Si(CH₃)(OH)* dissociation into CH₃* and SiOH* on Mo(110) was studied in harmonic transition-state theory on optB88-vdW//rev-vdW-DF2 (remark: the same calculation in rev-vdW-DF2 missed its lab check on barriers), where its 200 °C forward rate constant, log10(k/s⁻¹) equals 6.5, its 300 °C forward rate constant, log10(k/s⁻¹) equals 7.6, its 400 °C forward rate constant, log10(k/s⁻¹) equals 8.4 and its log10 of the reverse rate constant in s⁻¹ at 300 °C, per site at unit coverages equals 3.5.

Within DFT-PBEsol, the Σ43 (335)[1-10] symmetric tilt grain boundary in bcc W (remark: not checked against measurements) is found to have a work of separation of 5.77 J m⁻².

Si₀.₅Ge₀.₅(100)-(2×1), one H per dimer atom, with 4.9 HCl nm⁻² adsorbed (lateral cell area of 1.23 nm²) was studied in r2SCAN+rVV10 (remark: a rebuilt layer, which a real surface needn't reach; from a provisional projection; one random arrangement of the alloy), where its bond-averaged H-Si ICOHP for added H atoms with Si coordination number 1 equals -6.13 eV and its mean ICOBI per H–Si bond, added H with 1 Si neighbors equals 0.91.

An In atom (neighbours O at 2.02, 2.10, 2.12, 2.14 and 2.43 Å; nearest metal Zn at 2.89 Å; 2.45 Å from the defect) at an O vacancy (charge +2; the missing O was bonded to 2 In and 1 Zn; nearest metals Zn at 2.0 Å, In at 2.5 Å, In at 2.6 Å, Zn at 2.8 Å and Zn at 3.0 Å) in InGaZnO₄ (amorphous, quench rate = 270 K/ps) was studied in LAK on r2SCAN geometries (remark: such values missed their lab check, which had only other elements; a learned potential made the glass; includes a lasting rearrangement of the glass), where its nuclear quadrupole interaction constant C_Q(¹¹⁵In) equals -131 MHz and its asymmetry parameter η of the electric field gradient tensor equals 0.74.

The reaction Si-H* + ZrCl4 → Si-ZrCl3* + HCl (ligand exchange on a hydrogen-ended surface) on Si(100)-2×1 with both atoms of every dimer capped by a single H (1.18 nm² slab cell) was studied in transition-state theory on r2SCAN+rVV10 (remark: not checked against measurements; the products lie above the transition state), where its common logarithm of the barrier-crossing frequency per free site, in s⁻¹, from the gas at 1 Torr and 100 °C equals -14.4, its common logarithm of the barrier-crossing frequency per free site, in s⁻¹, from the gas at 1 Torr and 200 °C equals -10.9, its common logarithm of the barrier-crossing frequency per free site, in s⁻¹, from the gas at 1 Torr and 300 °C equals -8.6, its common logarithm of the barrier-crossing frequency per free site, in s⁻¹, from the gas at 1 Torr and 400 °C equals -7.0, its log10 of the rate constant in s⁻¹ from the adsorbed state at 100 °C equals -8.5 and its log10 of the rate constant in s⁻¹ from the adsorbed state at 200 °C equals -3.9.

Within DFT-r2SCAN, an In atom (bonded to 6 O; 3.20 Å from the defect) at interstitial H (charge -1; as a hydroxyl; nearest metals In at 2.5 Å, Zn at 2.6 Å, Ga at 2.6 Å, In at 2.6 Å and In at 3.0 Å) in amorphous In-Ga-Zn oxide (In:Ga:Zn = 2:1:1) (remark: such values missed their lab check, which had only other elements; a learned potential made the glass; it may ionize in a larger cell; metals trap two of the electrons, and in HSE06 such forms are almost never as stable as charge +1; includes a lasting rearrangement of the glass) is found to have a nuclear quadrupole interaction constant C_Q(¹¹⁵In) of -143 MHz and an asymmetry parameter η of the electric field gradient tensor of 0.40.

Within r2SCAN-D4//ωB97X-D3(BJ), the gas-phase ion-pair formation e⁻ + SnCl3(OSiMe3) → SnCl2(OSiMe3)⁺ (rearranged) + Cl⁻ + e⁻ (remark: not checked against measurements) is found to have a 0 K thermochemical threshold energy of 6.83 eV.

A C atom (bonded to 3 H and C; one of 2 alike) of intact adsorbed Hf(MeCp)2Me(OMe) on hydroxylated (1̄11) surface of monoclinic HfO₂ with 2.3 terminal and 2.3 bridging OH groups per nm² (0.76 nm⁻² coverage) was studied in r2SCAN on r2SCAN+rVV10 geometries, where its initial-state Bader charge of C (no core hole) equals 0.02 e, its Bader charge of C with the core hole (hole charge included) equals -1.14 e, its core-hole-induced increase in the adsorbate's Bader electron count (overestimates CT) equals 0.09 and its initial-state ΔBE(C 1s) range across like atoms (max − min) equals 0.13 eV.